Simulation summary

LDA predicts that Cs2Rb2HgBi2(11-20) surface in R-3m (thickness t = 6.4 Å) has an electron affinity (EA) of 1.98 eV.

HSE06 predicts that neutral gallium on the manganese site in TaMn4Ga in F-43m (24-atom supercell, elemental reference states) (remark: doubtful: it includes the strain energy of another functional's geometry) has a ΔEf of -2.66 eV.

LDA predicts that sulfur-site tellurium in α-YSF (1/8 substitution) (remark: doubtful: it includes the strain energy of another functional's geometry) has an energy of substitution of 2.58 eV.

r2SCAN+rVV10 gives Fe3As(111) surface in Pm-3m (thickness t = 8.3 Å) (remark: doubtful) an orbital magnetic moment μL of the most magnetic species of 0.046 μB.

PBEsol gives a neutral vacant fluorine site (site 2 of 3) in MgAuF5 in P-1 (28 atoms/cell) a total spin magnetic moment of the cell of 1 μB and a highest spin moment of any atom of 0.438 μB.

r2SCAN predicts that the (110) surface of MgBeSe2 in I-42d (6.0 Å film) has an electron affinity (EA) of 3.18 eV.

HSE06 predicts that a neutral vacant titanium site in TiV3 in Fm-3m (32 atoms/cell) has a N(E) within ~0.4 eV of EF of 1.175 states/eV per atom.

PBEsol gives InAl2PSb2(11-20) surface in P3m1 (thickness t = 10.7 Å) an electron affinity (EA) of 4.29 eV.

HSE06 gives Pd5Au(010) surface in Cmmm (thickness t = 11.7 Å) (remark: doubtful: it includes the strain energy of another functional's geometry) a γ_surf of 1.51 J/m^2.

LDA gives Mo3PtSe2S2Te4 in Cm a N(E) within ~0.4 eV of EF of 0.386 states/eV per atom.

r2SCAN gives the (10-10) surface of TaW6 in R-3 (3.4 Å film) a work function φ of 4.64 eV.

PBEsol predicts that Ba4CaSn3O12 in Im-3m has a N(E) within ~0.4 eV of EF of 0.721 states/eV per atom.

r2SCAN+SOC predicts that NpCuPO in P4/nmm has a N(E) within ~0.2 eV of EF of 1.207 states/eV per atom, a highest spin moment of any atom of 3.159 μB and a largest orbital moment magnitude on any atom of 2.627 μB.

r2SCAN predicts that CrIr2(001) surface in Cmcm (thickness t = 10.6 Å) has a mean distance to the closest neighbouring atom of 2.560 Å, a film thickness t from the outermost nuclear positions of 8.556 Å and a minimum interatomic distance of 2.508 Å.

r2SCAN gives aluminum-site indium in Zn3Al in I4/mmm (1/8 substitution) a N(E) within ~0.4 eV of EF of 0.305 states/eV per atom.

r2SCAN gives a neutral B interstitial in Mg2PtPd3 in Cmmm (36-atom cell) a N(E) within ~0.4 eV of EF of 0.400 states/eV per atom.

LDA predicts that IrPt2S6 in C2/m has a N(E) within ~0.2 eV of EF of 0.441 states/eV per atom.

r2SCAN+SOC predicts that zirconium-site tantalum in Hf3ZrBi2P2 in P3m1 (1/4 substitution) has a N(E) within ~0.4 eV of EF of 0.260 states/eV per atom.

PBEsol predicts that Ti2V4W3(10-10) surface in P-3m1 (thickness t = 11.3 Å) has a γ_surf of 3.07 J/m^2.

r2SCAN predicts that silver-site platinum in Ba5Ag in P4/mmm (1/4 substitution) has a N(E) within ~0.4 eV of EF of 1.315 states/eV per atom.

LDA predicts that a neutral vacant calcium site (14-fold site) in Ca5P3H in P63/mcm (36-atom supercell, elemental reference states) (remark: doubtful: it includes the strain energy of another functional's geometry) has a ΔEf of 3.72 eV.

HISS predicts that La2CoPt3Ge4 in C222 has a N(E) within ~0.4 eV of EF of 0.355 states/eV per atom, a degree of spin polarisation around EF of -4.93 % and a highest spin moment of any atom of 1.929 μB.

PBEsol gives CuAgAs2O4 in P1 a mean atomic volume of 15.4 A^3/atom.

r2SCAN predicts that Fr3IrF6 in Fm-3m has a mean atomic volume of 22.9 A^3/atom.